## the reaction N2H4* → NH2NH* + H* on Ru(0001) precovered with 9.8 NH per nm², 1.02 nm² cell
harmonic transition-state theory on rev-vdW-DF2 results
remark: this method missed its lab check on clean surfaces' barriers; the layer rearranges into a higher form than its reference, and a lower one may exist
log10 of the forward rate coefficient in s⁻¹ at 200 °C: 3.9
log10 of the forward rate coefficient in s⁻¹ at 300 °C: 5.5
log10 of the forward rate coefficient in s⁻¹ at 400 °C: 6.7
log10 of the reverse rate coefficient in s⁻¹ per surface site at 300 °C, for unit coverages of the reacting species: 8.8
log10 of the reactive sticking coefficient at 300 °C, neglecting site blocking by the layer: -5.3

## dissociation of adsorbed CH3CH2CH3 into adsorbed CH3CH2CH2 and H on Mo(110)
harmonic transition-state theory on r²SCAN+rVV10//rev-vdW-DF2 results
remark: the same calculation in rev-vdW-DF2 missed its lab check on barriers
log10 of the forward rate coefficient in s⁻¹ at 200 °C: 5.9
log10 of the forward rate coefficient in s⁻¹ at 300 °C: 6.9
log10 of the forward rate coefficient in s⁻¹ at 400 °C: 7.6
log10 of the reverse rate coefficient in s⁻¹ per surface site at 300 °C, for unit coverages of the reacting species: -0.7
log10 of the reaction probability per gas-surface collision at 300 °C: -4.4

## cleavage of adsorbed SiF3I into adsorbed SiF3 and one I adatom on the Si-terminated (021) face of TiSi2 in the C49 structure (lattice constants ordered a < c < b)
harmonic transition-state theory on rev-vdW-DF2 results
remark: this method missed its lab check on barriers
log10 of the forward rate coefficient in s⁻¹ at 200 °C: 9.4
log10 of the forward rate coefficient in s⁻¹ at 300 °C: 9.9
log10 of the forward rate coefficient in s⁻¹ at 400 °C: 10.2
log10 of the reverse rate coefficient in s⁻¹ per surface site at 300 °C, for unit coverages of the reacting species: -2.6
log10 of the reaction probability per gas-surface collision at 300 °C: -4.1

## the reaction Ti(CH3CH(CH3)O)3* → Ti(CH3CH(CH3)O)2* + CH3CH(CH3)O* on Al-terminated Al3Ti(110)
harmonic transition-state theory on r²SCAN+rVV10//rev-vdW-DF2 results
remark: the same calculation in rev-vdW-DF2 missed its lab check on barriers; may include the slab's own magnetism
log10 of the forward rate coefficient in s⁻¹ at 200 °C: 2.5
log10 of the forward rate coefficient in s⁻¹ at 300 °C: 4.2
log10 of the forward rate coefficient in s⁻¹ at 400 °C: 5.4
log10 of the reverse rate coefficient in s⁻¹ per surface site at 300 °C, for unit coverages of the reacting species: 7.6

## reaction Ir(MeCp)(cod)* → Ir(cyclo[CCH2CH2CHCHCH2CH2CH])(MeCp)* + H* on Ir(111) precovered with 0.6 (MeCp) per nm², 1.61 nm² cell, cod: 1,5-cyclooctadiene
harmonic transition-state theory on r²SCAN+rVV10//rev-vdW-DF2 results
remark: the same calculation in rev-vdW-DF2 missed its lab check on clean surfaces' barriers; may be too fast, as any rise to the separated fragments isn't counted
log10 of the forward rate coefficient in s⁻¹ at 200 °C: 10.0
log10 of the forward rate coefficient in s⁻¹ at 300 °C: 10.3
log10 of the forward rate coefficient in s⁻¹ at 400 °C: 10.4

## cyclo[CH(CH3)CH2CH2CH2CH2]* → cyclo[C(CH3)CH2CH2CH2CH2]* + H* on Al/Sc-terminated Al3Sc(111)
harmonic transition-state theory on RPBE//rev-vdW-DF2 results
remark: the reactant is unbound in this method, so this means little
log10 of the forward rate coefficient in s⁻¹ at 200 °C: -2.9
log10 of the forward rate coefficient in s⁻¹ at 300 °C: -0.3
log10 of the forward rate coefficient in s⁻¹ at 400 °C: 1.5

## CH3C(O)CHCHCHCH + O → CH2C(O)CHCHCHCH + OH reaction with all species adsorbed on Rh(111)
harmonic transition-state theory on RPBE//rev-vdW-DF2 results
remark: the barrier may be too low, as DFT didn't follow the whole path
log10 of the forward reaction rate per site in s⁻¹ at unit coverages and 200 °C: 2.9
log10 of the forward reaction rate per site in s⁻¹ at unit coverages and 300 °C: 4.6
log10 of the forward reaction rate per site in s⁻¹ at unit coverages and 400 °C: 5.8
log10 of the reverse rate coefficient in s⁻¹ per surface site at 300 °C, for unit coverages of the reacting species: 5.8

## CHCHCHCHCHCHCHCH + O → CHCHCHCHCHCHCCH + OH reaction with all species adsorbed on Cu(111)
harmonic transition-state theory on rev-vdW-DF2 results
remark: this method missed its lab check on barriers
log10 of the forward reaction rate per site in s⁻¹ at unit coverages and 200 °C: 2.2
log10 of the forward reaction rate per site in s⁻¹ at unit coverages and 300 °C: 4.2
log10 of the forward reaction rate per site in s⁻¹ at unit coverages and 400 °C: 5.6
log10 of the reverse rate coefficient in s⁻¹ per surface site at 300 °C, for unit coverages of the reacting species: 2.9